Calculated properties

crystal; symmetry; case; functional; remark; result
Mn2AlGa2; Cmmm, #65; -; DFT (LDA); -; "density of states within about 0.2 eV of the Fermi level 0.670 states/eV per atom; spin polarisation near the Fermi level -29.11 %; largest spin moment on one atom 2.565 μB"
L21 TmAg2In; -; -; DFT (PBEsol); -; "density of states within about 0.2 eV of the Fermi level 2.548 states/eV per atom; mean Fermi velocity 1.373 10⁵ m/s; spin polarisation near the Fermi level -82.15 %; shear modulus (Hill average) 20.43 GPa; Young's modulus (Hill average) 56.28 GPa; elastic constant C11 89.28 GPa"
Ti2HfMoC4; C2/m; +2.4% uniaxial strain along [010], other dimensions held; DFT (LDA); -; "density of states within about 0.2 eV of the Fermi level 0.337 states/eV per atom; energy relative to the unstrained cell 10.14 meV/atom; uniaxial stress, positive in tension 12.82 GPa"
CdAl4; R-3m, #166; -; DFT (r2SCAN); -; density of states within about 0.2 eV of the Fermi level 0.400 states/eV per atom
Ta3Nb3CN2; P3m1, #156; -0.75% biaxial strain in the (0001) plane; DFT (PBEsol); -; "density of states within about 0.2 eV of the Fermi level 0.376 states/eV per atom; energy relative to the unstrained cell 2.377 meV/atom; mean in-plane stress, positive in tension -3.513 GPa"
AgCu5Sn2; Pm; +1% biaxial strain in the (001) plane; MS2; -; density of states within about 0.2 eV of the Fermi level 0.265 states/eV per atom
CaPt5; P6/mmm, #191; -2% biaxial strain in the (11-20) plane; DFT (PBEsol); -; "density of states within about 0.2 eV of the Fermi level 0.545 states/eV per atom; energy relative to the unstrained cell 16.32 meV/atom; mean in-plane stress, positive in tension -7.178 GPa"
EuHfP2; R-3m; at 1.5 GPa; DFT (PBEsol); doubtful; "density of states within about 0.2 eV of the Fermi level 0.733 states/eV per atom; spin polarisation near the Fermi level 73.23 %"
BaSi2; P6/mmm, #191; +1% uniaxial strain along [1-100]; DFT (PBE); -; density of states within about 0.2 eV of the Fermi level 0.589 states/eV per atom
CrNiTe2; P-3m1, #164; -3% uniaxial strain along [11-20]; DFT (PBEsol); -; "density of states within about 0.2 eV of the Fermi level 0.620 states/eV per atom; mean Fermi velocity 3.935 10⁵ m/s; spin polarisation near the Fermi level 35.97 %; largest spin moment on one atom 2.781 μB; energy relative to the unstrained cell 4.614 meV/atom; uniaxial stress, positive in tension -2.654 GPa"
MgFeClBr3; -; sheet, +4% uniaxial strain in its plane, at right angles to a shortest lattice vector; DFT (PBEsol); -; "density of states within about 0.2 eV of the Fermi level 0.655 states/eV per atom; spin polarisation near the Fermi level -100 %; largest spin moment on one atom 3.462 μB; energy relative to the unstrained cell 6.274 meV/atom; uniaxial stress, positive in tension 1.299 N/m"
B2 NiAl; -; +1.6% biaxial strain in the (110) plane; WC; -; "density of states within about 0.2 eV of the Fermi level 0.420 states/eV per atom; mean Fermi velocity 7.259 10⁵ m/s"